Within r²SCAN+U, triclinic KAg₂₃YNi₇F₄₈ (P1̄) (remark: the magnetic order is undecided) is found to have an E(lowest non-FM order) − E(FM) of -44 meV per magnetic atom.
Within r²SCAN+U, monoclinic Cr₈PaTiSn₇As₇O₄₈ (C2) (remark: the magnetic order is undecided) is found to have an E(lowest non-FM order) − E(FM) of -2 meV per magnetic atom.
Within r2SCAN meta-GGA, tetragonal strontium copper ruthenium oxide Sr₂CuRuO₆ (P4/mbm) is found to have an E(lowest non-FM order) − E(FM) of -23.2 meV per magnetic atom.
Within r²SCAN+U+rVV10, trigonal Ni₄MnRe₂As₄TeO₂₆ (P3) (remark: the magnetic order is undecided) is found to have an E(lowest non-FM order) − E(FM) of -5 meV per magnetic atom.
tetragonal Co₃Rh₃Al₂ intermetallic (P4/mmm) was studied in r2SCAN meta-GGA (remark: the magnetic order is undecided), where its E(lowest non-FM order) − E(FM) equals 2 meV per magnetic atom.
rhombohedral Ag₂₁Hg₃Si₇BO₃₂ (R3) was studied in r2SCAN meta-GGA (remark: the magnetic order is undecided), where its E(lowest non-FM order) − E(FM) equals 3 meV per magnetic atom.
trigonal barium ruthenium oxide Ba₈Ru₇O₂₄ (P3̄m1) was studied in r2SCAN meta-GGA, where its E(lowest non-FM order) − E(FM) equals -97 meV per magnetic atom.
tetragonal titanium osmium oxide Ti₅Os₂O₂ (I4/mmm) was studied in r2SCAN meta-GGA, where its E(lowest non-FM order) − E(FM) equals -30 meV per magnetic atom.
monoclinic tantalum selenide Ta₃₇Se₃₀ (Pm) was studied in r²SCAN+rVV10 (remark: the magnetic order is undecided), where its E(lowest non-FM order) − E(FM) equals -3 meV per magnetic atom.
NaCrF6 (P-1) was studied in r²SCAN+U+rVV10 (remark: the magnetic order is undecided), where its E(lowest non-FM order) − E(FM) equals 0.0 meV per magnetic atom.
monoclinic manganese boride MnB₃ (C2/m) was studied in r2SCAN meta-GGA, where its E(lowest non-FM order) − E(FM) equals -111 meV per magnetic atom.
Within r2SCAN meta-GGA, tetragonal FeRh intermetallic (P4/nmm) is found to have an E(lowest non-FM order) − E(FM) of 28 meV per magnetic atom.